Q: What does LAK on r2SCAN geometries give for an In atom (neighbours O at 2.14, 2.17, 2.18, 2.22, 2.28 and 2.36 Å; nearest metal Zn at 3.12 Å; 5.7 Å from the defect) at an O vacancy (charge +1; the missing O was bonded to 3 In and 1 Ga; nearest metals In at 2.0 Å, In at 2.1 Å, In at 2.4 Å, Ga at 2.4 Å and Ga at 2.9 Å) in amorphous InGaZnO4 (a-InGaZnO4) (remark: a learned potential made the glass; this form is never the stable one in HSE06)?
A: The N_s↑ − N_s↓ in the atom's PAW sphere is 0.002 electrons, the p spin population ρ_p inside the atom's PAW sphere is 0.002 electrons and the d-orbital spin population in the atom's PAW sphere is 0.001 electrons.